{"compound": "(0001)-oriented wurtzite Al0.86B0.14N between shorted (111)-oriented copper electrodes", "system": "8 cation planes thick, ordered alloy with zigzag chains of the rarer cation, fcc Cu strained to fit the film, abrupt single-domain model", "method": "r2SCAN+rVV10", "remark": "this method missed its lab check; the electrode is strained by up to 6.1%; includes any change in the interface's bonding", "change in electron Schottky barrier height on polarization reversal (P away from minus toward the electrode) [eV]": 0.61, "effective screening length [Å]": 0.020}
{"compound": "a shorted capacitor of polar (Pca21) Hf0.5Zr0.5O2 (001) between O-ended IrO2(100) electrodes", "system": "8 cation planes thick, ordered alloy, rutile IrO2 strained to fit the film, abrupt single-domain model, polarization counted from cubic fluorite, with 1/2 N added for each outermost cation at its top interface, at the top electrode", "method": "PBEsol on r2SCAN+rVV10 geometries", "remark": "the same calculation in r2SCAN+rVV10 missed its lab check; an electrode reconstructed; includes any change in the interface's bonding", "change in electron Schottky barrier height on polarization reversal (P away from minus toward the electrode) [eV]": 0.21}